First-principles data

- Ge2SiAs3 in C2/m: r2SCAN+rVV10 calculated band gap 0.7 eV
- Rb2PuO5 in P4/mmm: HSE06 calculated band gap 2.3 eV
- TiSn4O10 in P-1: HSE06 calculated band gap 3.7 eV
- Al5P3Se3 in Pmm2: HSE06 calculated band gap 1.7 eV
- Sr2FeO3Br in P4/nmm: HSE06 calculated band gap 3.9 eV
- K2SrNpBr8 in P2/m: HSE06 calculated band gap 2.4 eV
- Cu2VS4 in P-42m: HSE06 calculated band gap 0.0 eV
- RuPt2 in Immm: r2SCAN calculated band gap 0.0 eV